Calculations on Li-site Zn in orthorhombic Li2Se (lithium selenide) (Immm, no. 71) (6.25% Zn doping, +0.5% biaxial strain in the (110) plane) with r2SCAN+D3(BJ) (remark: doubtful) yield a total spin moment m_s of the cell of 0.188 μ_B and a highest spin moment of any atom of 0.044 μ_B. Calculations on Si-site P (site 6 of 9) in trigonal GeSi3 (P3m1, no. 156) (11.1% P-doped) with GGA-PBEsol (remark: doubtful) yield a total spin moment m_s of the cell of 0.161 μ_B and a highest spin moment of any atom of 0.025 μ_B. With r²SCAN, we obtain for a neutral N vacancy (site 4 of 4) in alpha-silicon nitride (supercell of 28 atoms) a total spin moment m_s of the cell of 1 μ_B and a highest spin moment of any atom of 0.118 μ_B. With r2SCAN+rVV10, we obtain for a neutral In-on-P antisite (site 2 of 2) in In4P3As (Amm2) (32-atom cell) (remark: doubtful: the moment doesn't fit the electron count, so bands are partly filled on this k-mesh) a total spin moment m_s of the cell of 0.763 μ_B and a highest spin moment of any atom of 0.109 μ_B. Calculations on Ga-site Cd in hexagonal Ga3N8Nb3 (P-6, no. 174) (substituted fraction x = 1/6) with LDA (remark: doubtful) yield a total spin moment m_s of the cell of 0.333 μ_B and a highest spin moment of any atom of 0.162 μ_B. With rVV10, we obtain for neutral O in an interstitial position in rhombohedral Ag2Cl6Re (R-3, no. 148) (supercell of 36 atoms) (remark: not the ground state) a total spin moment m_s of the cell of 9.976 μ_B and a highest spin moment of any atom of 1.688 μ_B. With LDA, we obtain for Al-site Hg (site 1 of 2) in triclinic Al2GaN6Sc3 (P1, no. 1) (substituted fraction x = 1/4) (remark: doubtful: the moment doesn't fit the electron count, so bands are partly filled on this k-mesh) a total spin moment m_s of the cell of 0.875 μ_B and a highest spin moment of any atom of 0.344 μ_B. With r2SCAN+rVV10, we obtain for Se-site Bi (site 3 of 4) in orthorhombic MoSe8W3 (Pmm2, no. 25) (substituted fraction x = 1/16) (remark: doubtful: the moment doesn't fit the electron count, so bands are partly filled on this k-mesh) a total spin moment m_s of the cell of 0.826 μ_B and a highest spin moment of any atom of 0.162 μ_B. Calculations on As-site Sn in monoclinic AlAs2GaIn4P4 (P2, no. 3) (substituted fraction x = 1/4) with HSE03 (remark: doubtful) yield a total spin moment m_s of the cell of 1 μ_B. With rVV10, we obtain for Cr-site Mn in rhombohedral chromium(III) chloride (substituted fraction x = 1/8) a total spin moment m_s of the cell of 1 μ_B. Calculations on V substituting for Zr (8-fold site) in Zr3GeO8 (I-42m) (1 in 6) with GGA-PBEsol yield a total spin moment m_s of the cell of 1 μ_B and a highest spin moment of any atom of 1.007 μ_B. Calculations on a neutral Sr vacancy in orthorhombic Sr2TiO4 (strontium orthotitanate) (Immm, no. 71) (35-atom simulation cell, -0.75% equibiaxial strain parallel to (100)) with GGA-PBEsol yield a total spin moment m_s of the cell of 2 μ_B and a highest spin moment of any atom of 0.190 μ_B. With r²SCAN, we obtain for Sc-site Sr in trigonal InN3ScY (P3m1, no. 156) (substituted fraction x = 1/4) (remark: doubtful: the moment doesn't fit the electron count, so bands are partly filled on this k-mesh) a total spin moment m_s of the cell of 0.563 μ_B and a highest spin moment of any atom of 0.067 μ_B. Calculations on Zn-site Al (site 3 of 3) in monoclinic CoO4Zn3 (Pm, no. 6) (substituted fraction x = 1/12) with r²SCAN yield a total spin moment m_s of the cell of 0.000 μ_B and a highest spin moment of any atom of 2.365 μ_B. Calculations on a neutral N vacancy in sinoite (disilicon dinitride oxide) (supercell of 30 atoms) with GGA-PBE yield a total spin moment m_s of the cell of 1 μ_B and a highest spin moment of any atom of 0.422 μ_B. Calculations on a neutral Zn interstitial in Zn6SSe5 (P3m1) (48-atom cell) with LDA (remark: doubtful) yield a total spin moment m_s of the cell of 0.039 μ_B.